{"compound": "BaMn(CO3)F2", "space_group": "P6_3/m, #176", "method": "r2SCAN", "theoretical minimum direct energy gap [eV]": 3.54}
{"compound": "Ca3CuOsO6", "space_group": "R-3c, #167", "method": "r2SCAN", "theoretical minimum direct energy gap [eV]": 0.91}